First-principles data

According to WC, Ag1 Ba1 Mg2 Si1 (I4mm) has a density of states within about 0.2 eV of the Fermi level of 0.428 states/eV per atom.
According to PBEsol+D3(BJ)+U, Mg1 S2 Te2 Zn3 (C2) has a calculated band gap of 1.7 eV.